Q: What does PET-MAD-S 1.6 (machine-learned potential) give for GaAl3O6 (Cm) (-0.75% biaxial strain in the (001) plane)?
A: The average volume per atom is 9.6 A^3/atom.

Q: What does MACE-MPA-0 (machine-learned potential) give for NaAuTe (P63/mmc) (-1% uniaxial strain along [0001]) (remark: without LO-TO splitting)?
A: The ω_max(Γ) is 140 1/cm.

Q: What does PBE+D3(BJ) give for Se3Y2 (R-3m)?
A: The average volume per atom is 27.5 A^3/atom.

Q: What does DFT (r2SCAN) give for Ga2NP (P3m1) (+2.4% [0001] uniaxial strain, lateral dimensions fixed)?
A: The average nearest-neighbour interatomic distance is 2.085 angstrom, the shortest bond length from N to its first coordination sphere is 1.982 angstrom and the longest N–neighbour distance in the first coordination sphere is 2.111 angstrom.

Task: estimate the DFT (LDA) result for AgCl6Cu5 (P3m1) (+1.5% [11-20] uniaxial strain).
Answer: average volume per atom 18.6 A^3/atom

Q: What does LAK give for Se (Pbam)?
A: The density of states N(E) averaged over approximately EF ± 0.2 eV is 0.465 states/eV per atom.

Task: estimate the PET-OMat-S (machine-learned potential) result for Ni2AgAl2 (R-3m) (remark: without LO-TO splitting).
Answer: ω_max(Γ) 326 1/cm

Q: What does PET-OMat-S (machine-learned potential) give for Pt6Si2Ti (P-6) (-2% (0001) biaxial strain)?
A: The strain energy is 6.739 meV per atom and the average in-plane stress (tensile positive) is -3.661 GPa.

Task: estimate the DFT-PBE result for LaO4Ta (P2/c) (shear strain of +6.75% between the [001] and [010] directions).
Answer: hole effective mass (harmonic mean over directions) 2.012 mₑ, strain energy 12.70 meV per atom and shear stress τ 4.255 GPa

Q: What does MS2 give for AlW (Cmmm) (fixed NbAl cell)?
A: The density of states N(E) averaged over approximately EF ± 0.2 eV is 0.727 states/eV per atom and the Fermi-surface average of vF is 6.002 10⁵ m/s.

Task: estimate the SevenNet-l3i5 (machine-learned potential) result for Hg3Mg4O7 (R-3m).
Answer: lowest zone-center optical phonon frequency (negative if imaginary) -76.52 1/cm

Task: estimate the AM05+U result for Ba2SrTi3O9 (Cmmm) (at 20 GPa).
Answer: calculated bandgap energy 2.29 eV

Task: estimate the LDA (VWN) result for Cu2NiSn (Amm2).
Answer: density of states N(E) averaged over approximately EF ± 0.2 eV 0.435 states/eV per atom

Task: estimate the DFT-PBE result for Ge2HfN4 (P21/m).
Answer: ⟨dNN⟩ (Hf site, 4-fold coordination) 2.062 angstrom

Task: estimate the DFT (r2SCAN) result for B20 AlPt (P213) (external pressure of 12 GPa) (remark: doubtful).
Answer: density of states N(E) averaged over approximately EF ± 0.2 eV 0.137 states/eV per atom

Task: estimate the DFT-PBE result for L12 MnNi3 (Pm-3m) (+1% (111) biaxial strain) (remark: doubtful: it includes the strain energy of another functional's geometry).
Answer: strain energy -7.216 meV per atom

Q: What does DFT-PBEsol give for O5SnW (Pm)?
A: The average volume per atom is 13.6 A^3/atom.

Task: estimate the DFT-PBEsol result for GeO8SiZr2 (Pmmm) (-1.5% (010) biaxial strain).
Answer: CBM effective mass 0.51 mₑ

Task: estimate the DFT-PBE result for Co2IrNi (Pmmm) (shear strain of +3.6% between the [010] and [001] directions) (remark: not the ground state).
Answer: density of states N(E) averaged over approximately EF ± 0.2 eV 1.562 states/eV per atom, Fermi-surface average of vF 2.348 10⁵ m/s, degree of spin polarisation around EF -27.90 %, largest atomic spin magnetic moment 1.549 μ_B, strain energy 7.234 meV per atom and shear stress τ 5.384 GPa

Task: estimate the HSE06@PBE result for AlInO3 (R32) ((11-20) biaxial strain, ε∥ = -2.25%, ε⊥ = 0).
Answer: calculated smallest valence-to-conduction band gap at the same k-point 4.567 eV

Task: estimate the GW (G₀W₀@PBE) result for O3TlY (R32).
Answer: calculated smallest valence-to-conduction band gap at the same k-point 1.986 eV

Q: What does r2SCAN+rVV10 give for Al2SeS (P-6m2) (-2.25% biaxial strain in the (0001) plane, other dimensions held)?
A: The calculated bandgap energy is 1.61 eV.

Task: estimate the DFT (LDA) result for InSb3Se4Te2 (R3m) (remark: doubtful: it includes the strain energy of another functional's geometry).
Answer: formation enthalpy -0.30 eV atom⁻¹

Q: What does LAK give for EuHfO6SnSr (F-43m)?
A: The magnetization M is 0.70 μ_B/atom.